DFT results

Calculations on MoOBr₂(a) → MoBr₂(a) + O(a) on the Si-terminated (110) face of Mo₃Si with rev-vdW-DF2 (remark: this method missed its lab check) yield an activation barrier from the adsorbed reactant of 0.60 eV.
With DD-PBE0, we obtain for amorphous gallium zinc oxide (Ga:Zn = 1:5 in atomic ratio) with interstitial chlorine (position occupied in the -1 charge state by chloride, with Zn–Cl bond distances of 2.33 and 2.59 Å, ε_F at the CBM, Cl chemical potential taken from ½Cl₂) (remark: a learned potential made the glass; not checked against measurements; one site in one model) a formation energy (charge -1) of -2.08 eV.
Calculations on the reaction Ru(C2H5)Cp(CO)2* → Ru(CH3CH)Cp(CO)2* + H* on Ru(0001) precovered with 1.3 (Cp) per nm² (simulation cell of 1.59 nm² in the surface plane) with harmonic transition-state theory on RPBE//rev-vdW-DF2 (remark: may be too fast, as any rise to the separated fragments isn't counted) yield a log10 of the forward rate constant in s⁻¹ (200 °C) of 8.8, a log10 of the forward rate constant in s⁻¹ (300 °C) of 9.5, a log10 of the forward rate constant in s⁻¹ (400 °C) of 10.0 and a log10 of the reaction probability per collision from the gas (300 °C, if the layer doesn't block it) of -7.9.
With HSE, we obtain for the point defect V_Zr in zircon (ZrSiO₄) (energetically preferred configuration in each charge state) (remark: a doubtful state; an unsure charge correction; not checked against measurements) a pressure coefficient of the transition level's height above the valence band (-2/-4) of 19 meV/GPa and a pressure coefficient of the transition level's depth below the conduction band (-2/-4) of 9 meV/GPa.
With LDA, we obtain for Si-doped rutile TiO₂ (1 Si replacing Ti in 8 formula units) (commensurately strained (110) thin film on IrO₂, film space group Cm, ideal rutile frame with b ≥ a) (remark: not checked against measurements; for one orientation of the dopants; undoped rutile TiO2 comes out much too soft; includes local shifts around the defects) a mean polar displacement of Ti along a of 0.022 Å, a mean polar displacement of Ti along b of 0.022 Å and a mean polar displacement of Ti along c of 0.221 Å.
Calculations on the elementary step AlH(hfac)* → hfac* + AlH* over Rh(111) (hfac: hexafluoroacetylacetonate) with RPBE//rev-vdW-DF2 (remark: only an estimate, as no saddle converged) yield an activation barrier from the adsorbed reactant of 1.82 eV.
With PBE0-D3(BJ), we obtain for the gas-phase reaction cyclo[CH2CH2CH2CH2CH2] → cyclo[CH2CH2CH2CH2CH] + H a reaction enthalpy at 298 K of 382.6 kJ/mol and a reaction entropy at 298 K and 1 bar of 134 J/(mol K).
Calculations on gaseous VCl3(NHMe)⁻ (triplet, anion of: trichloro(methylamido)vanadium) with ωB97X-D3(BJ) yield a highest Hirshfeld spin population on one Cl atom of 0.07 and a Hirshfeld spin population on the methylamido ligand of 0.02.
With one-shot HSE06 on r2SCAN+rVV10 orbitals and geometries, we obtain for a free-standing (110) slab of monoclinic (P21/c) HfO₂ with 8 cation layers (clean surface) (remark: not checked against measurements; the k-mesh can miss a band edge) an ionisation energy (mean of both faces) of 6.83 eV, an electron affinity (mean of both faces) of 1.52 eV and a calculated band gap (counting any surface states) of 5.3 eV.
With rev-vdW-DF2, we obtain for the reaction Ti(NH3)I4* → Ti(NH3)I3* + I* on N/Ti-terminated TiN(100) a Ti-I distance in the transition state (breaking bond) of 4.12 Å, a magnitude of the transition state's imaginary frequency (rigid slab) of 30 cm-1, a net Bader charge on the adsorbate in the transition state of -0.75 e and a zero-point correction to the forward barrier of 0.00 eV.
Calculations on the reaction O-[C3H9Si]* + MoO2Cl2 → O-MoO2Cl* + [C3H9Si]Cl at a full inhibitor layer of hexamethyldisilazane (bound by SiMe3(NHSiMe3) + H* → SiC3H9* + SiC3H11N; 2.8 per nm²), less one molecule per cell, on amorphous SiO₂ with 4.1 OH/nm² (lateral cell area 1.45 nm², under 10 Pa of gas) with transition-state theory on r2SCAN+rVV10 (remark: not checked against measurements; one patch of a glass that a learned potential made; the slab has a lower form; with estimated vibrations) yield a log10 of the net rate per site in s⁻¹, ignoring competing reactions (250 °C) of -9.4, a log10 of the net rate per site in s⁻¹, ignoring competing reactions (400 °C) of -7.4 and a log10 of the net rate per site in s⁻¹, ignoring competing reactions (550 °C) of -6.1.
Calculations on the insertion reaction NiCl₂ + SiH₂ → Ni(SiH₂Cl)Cl in the gas phase with ωB97X-D3(BJ) (remark: a species has a lower, rearranged form; the bond is only partly broken in the product) yield a Hirshfeld charge on the Ni in the product of 0.04 e and a Hirshfeld charge on the Si in the product of 0.34 e.
Calculations on the reaction Sc* + 3 F* + 2 HBr(g) → Sc vacancy + ScFBr2(g) + 2 HF(g) at a top Sc atom (originally bonded to 5 F) on 5-fold site on the ScF₃(100) surface (lateral cell area of 1.62 nm²) with RPBE//r2SCAN+rVV10 (remark: r2SCAN+rVV10 missed its lab check on which materials etch; the vacancy's form may be peculiar to r2SCAN+rVV10) yield an overall reaction energy per atom removed of 4.90 eV.
Calculations on the reaction Mo(CO)6 → Mo(CO)5* + CO* (with further changes of bonds) on bare C54-phase TiSi₂(001) (lateral cell area: 1.57 nm²) with optB88-vdW//r2SCAN+rVV10 (remark: not checked against measurements; other bonds change too; the slab has a lower form) yield a reaction energy (from the separated reactants to the adsorbed products) of -3.12 eV.
Calculations on a surface O atom (bonded to 3 Zn, and to Ga of the adsorbate; level with the adsorbate-free surface's top heavy atom) beside the adsorbed product of the step O-H* + GaEt3 → O-GaEt2* + C2H6 on hydroxylated wurtzite ZnO(0001) (5.6 bridging OH/nm²) (surface concentration Γ = 0.92 nm⁻²) with r2SCAN+rVV10 (remark: the slab has an unscreened polarization field; the product may have lower forms) yield a shortest bond length O-Zn of 2.03 Å, a longest bond length O-Zn of 2.25 Å and a bond length O-Ga (to the adsorbate) of 1.89 Å.
Calculations on the etch step (*Br)2(*O)3AlBr → the surface without it + AlBr3(g) (AlBr3 leaving; once the site has reacted with 3 HBr) on pristine (0001) facet of α-Al₂O₃ (periodic slab with a lateral area of 1.37 nm²) with HSE06-D3(BJ)//r2SCAN+rVV10 yield a calculated gap of the thin slab with its surface states (before the step) of 5.06 eV, a highest occupied level of the slab (before the step, relative to vacuum) of -7.49 eV and a lowest unoccupied level of the slab (before the step, relative to vacuum) of -2.43 eV.
Calculations on the nitrogen-on-oxygen substitutional defect in amorphous indium-gallium-zinc oxide (In:Ga:Zn molar ratio of 2:2:1) (at an O site with original bond lengths of 1.85 and 1.86 Å (Ga–O) and 2.25 Å (In–O)) with HISS (remark: a learned potential made the glass; not checked against measurements, and a related check on crystals missed; a single hole may be bound too weakly; one site in one model) yield a transition level below conduction band (+1/0) of 1.80 eV, a transition level below conduction band (0/-1) of 0.88 eV, a transition level above valence band (+1/0) of 1.58 eV and a transition level above valence band (0/-1) of 2.50 eV.
Calculations on an In atom (bonded to 6 O at 2.14 to 2.36 Å) in amorphous In-Ga-Zn oxide (In:Ga:Zn = 10:1:1) (defect-free, quenched sample 2) with HSE06 on r2SCAN geometries (remark: such values missed their lab check, which had only other elements; a learned potential made the glass) yield a quadrupole coupling C_Q of ¹¹⁵In of 191 MHz.
With r²SCAN, we obtain for iridium interstitial in amorphous Al₂O₃ (charge state +1, averaged over cells) (remark: a learned potential made the glass) a Bader charge of Ir (at the start of migration) of 0.25 e, a net spin moment (at the start of migration) of 0 μB, a distance from Ir to its nearest atom (at the start of migration) of 2.05 Å and a strain energy of the glass (at the start of migration) of 2.08 eV.
Calculations on a freestanding (110)-oriented rutile SnO₂ (P42/mnm) film 4 cation layers thick (double-sided adsorption, 2 HCl per side per (2×1) cell of 43 Å²) with one-shot HSE06 on r2SCAN+rVV10 orbitals and geometries (remark: not checked against measurements; sensitive to the arrangement of H; a one-shot gap may be too wide; the k-mesh can miss a band edge) yield an electron affinity (mean of both faces) of 5.81 eV and a calculated band gap (counting any surface states) of 2.0 eV.
Calculations on rock-salt MgO with 1 Be for Mg in 16 formula units ((001) film clamped to the lattice of VN, space group Cm, pseudocubic axes a ≤ b, single domain at 0 K and fixed strain) with GGA-PBEsol (remark: the same calculation in r2SCAN+rVV10 missed its lab check; r2SCAN+rVV10 misses the rise in permittivity seen in real (Be,Mg)O films) yield a lowest principal static permittivity of 10.1, a middle principal static permittivity of 11.4 and a highest principal static permittivity of 14.8.
Calculations on aqueous [Zn(NH3)2(H2O)4]²⁺ (octahedral, singlet) with ωB97M-V/SMD//B3LYP-D4 with 12 explicit outer waters yield a total intrinsic atomic orbital charge on the outer waters of 0.36 e.
With scalar-relativistic r2SCAN, we obtain for an isolated pair of neutral He and Rh atoms (lowest electronic state found, the interaction energy over the bare nuclei's repulsion) (remark: not checked against measurements) a screening function (2.2 Å apart) of 0.000322, a screening function (2.4 Å apart) of 0.000226, a screening function (2.6 Å apart) of 0.000160 and a screening function (2.8 Å apart) of 0.000111.
With RPBE//rev-vdW-DF2, we obtain for the reaction SiH3SiH2SiH2* → SiH3SiH2* + SiH2* on Ni-terminated δ-Ni2Si(100) (axes b < a < c) (remark: an adsorbate has partly split; only an estimate, as no saddle converged) an activation barrier from the adsorbed reactant of 0.76 eV.
Calculations on Mg on Si's site next to interstitial H in β-Si3N4 (space group P63/m) (charge 0, Cs symmetry, local vibrational mode: the highest of 3 found about its light atoms, mainly a stretch of N-H) with r²SCAN yield a harmonic wavenumber of 3303 cm-1, a harmonic wavenumber (D in place of the defect's H) of 2409 cm-1 and a harmonic wavenumber (¹⁵N in place of ¹⁴N at an N 1.03 Å from the defect's H) of 3296 cm-1.
Calculations on an O atom (bonded to 1 In, 1 Ga and 1 Zn; 3.21 Å from the defect) at an O vacancy holding one H (charge +1; as H on metal; the missing O was bonded to 1 In, 2 Ga and 1 Zn; nearest metals Ga at 1.8 Å, Zn at 1.9 Å, In at 2.6 Å, Ga at 2.9 Å and Ga at 3.3 Å) in amorphous In-Ga-Zn oxide (In:Ga:Zn = 1:3:6) with r²SCAN (remark: such values missed their lab check; a learned potential made the glass; includes a lasting rearrangement of the glass) yield a quadrupole coupling C_Q of ¹⁷O of 6.11 MHz and a field-gradient asymmetry η of 0.18.
With PBEsol ΔSCF on r2SCAN geometries, we obtain for an N atom (bonded to 1 Al at 2.06 Å and 5 Ta at 2.21 to 2.35 Å; in the electrode's outer plane) in a stack of amorphous Al2O3 between TaN(001) electrodes (remark: atoms' shifts narrowly missed their lab check; one small model of the interface; the stack has a lower, rebuilt form) a core-level N 1s binding energy (from the Fermi level, calibrated to one measured line) of 398.07 eV, a core-level N 1s binding-energy shift (relative to the mean line inside the electrode) of -0.20 eV, an initial-state part of the N 1s shift (relative to the mean line inside the electrode) of -0.27 eV and a final-state (screening) part of the N 1s shift (relative to the mean line inside the electrode) of 0.07 eV.
Calculations on the reaction HfCl4 → HfCl3* + Cl* at a full inhibitor layer of butyl(dimethylamino)dimethylsilane (bound by SiMe2(nBu)(NMe2) → SiC8H20N* + ½ H2; 2.0 per nm²) on clean W(110) (lateral cell area 1.48 nm², under 10 Pa of gas) with transition-state theory on r2SCAN+rVV10 (remark: not checked against measurements; from a constrained structure, not a true saddle; the inhibitors move aside, over an unknown barrier; the product can fall back, so it assumes a further step that takes 1 s; the top may be a constrained point on the way into the layer; with estimated vibrations) yield a log10 of the net rate per site in s⁻¹, ignoring competing reactions (150 °C) of 4.2, a log10 of the net rate per site in s⁻¹, ignoring competing reactions (250 °C) of 2.3 and a log10 of the net rate per site in s⁻¹, ignoring competing reactions (350 °C) of -0.3.
With transition-state theory on r2SCAN+rVV10, we obtain for the reaction MoCl5 → MoCl4* + Cl* at a full inhibitor layer of 3-hexyne (bound by hexyne → C6H9* + ½ H2; 3.3 per nm²), less one molecule per cell, on clean Mo(110) (lateral cell area 1.54 nm², under 10 Pa of gas) (remark: not checked against measurements; an unconfirmed saddle; other bonds change too; with estimated vibrations) a log10 of the reverse rate constant in s⁻¹ (400 °C) of 6.6.
Calculations on the aqueous half-reaction [SnF2(OH)4]²⁻ + 2 H⁺ + 2 e⁻ ⇌ [SnF2(OH)2]²⁻ + 2 H2O with ωB97M-V/C-PCM//B3LYP-D4 with no outer waters (remark: the same calculation in ωB97M-V/SMD missed its lab check) yield a standard reduction potential vs SHE of -0.08 V.
With r2SCAN+rVV10, we obtain for wz-AlN containing Mg and Zr at overall cation-site fractions of 25% and 25%, with the dopants filling consecutive (0001) cation layers in turn (no applied stress or strain, modeled with an Al₂₄Mg₁₂Zr₁₂N₄₈ cell) a longitudinal sound speed along c at open circuit of 8.20 km/s.
Calculations on a Zn atom (neighbours O at 2.00, 2.01, 2.08, 2.21 and 2.35 Å; H at 1.81 Å; nearest metal Zn at 3.01 Å; 1.81 Å from the defect) at interstitial H (charge 0; as H on metal; nearest metals Zn at 1.8 Å, Zn at 1.8 Å, Zn at 1.9 Å, Zn at 2.8 Å and In at 3.2 Å) in amorphous In-Zn oxide (In:Zn = 1:2) with r²SCAN (remark: a learned potential made the glass; this form is never the stable one in HSE06) yield a net s spin on the atom (in its PAW sphere) of -0.004 electrons, a net p spin on the atom (in its PAW sphere) of 0.002 electrons and a net d spin on the atom (in its PAW sphere) of 0.052 electrons.